Calculated properties

Formula  Space group  Method  C44 [GPa]  Isotropic Poisson ratio (VRH)  Polycrystalline longitudinal sound velocity [km s⁻¹]  vt (polycrystal) [km s⁻¹]  ΘD (elastic) [K]
ZnHg4Se2Te3  R3m, rhombohedral  PET-MAD-S 1.6 (machine-learned potential)  13.08  0.354  2.880  1.370  144.9